DFT-HSE06 gives a (1 0 0) slab of tetragonal HfTiZnGa (I-4m2, No. 119) (t_film = 8.2 Å) a calculated band-gap energy of 0.00 eV.